Task: estimate the r²SCAN, Reuss's bound at 300 K result for B2BeS4 [I-4, no. 82].
Answer: r2SCAN-calculated K_Reuss at 300 K 92.6 GPa